With HSE12, we obtain for Bi substituting for Sn in Zr2Sn (space group P4/nmm) (1 in 8) a density of states within about 0.4 eV of the Fermi level of 0.566 states/eV per atom.